First-principles data

## interstitial fluorine just below the aluminum-terminated (001) surface of θ-phase CuAl2, fluorine overlayer of 5.5 atoms/nm² (4 per cell), most loosely bound atom at its most stable interstitial site 2.15–5 Å deep, others left adsorbed
r2SCAN+rVV10 on rescaled rev-vdW-DF2 geometries results
remark: the same calculation in rev-vdW-DF2 missed its lab check on pure metals
energy relative to the adsorbed state F*: 1.54 eV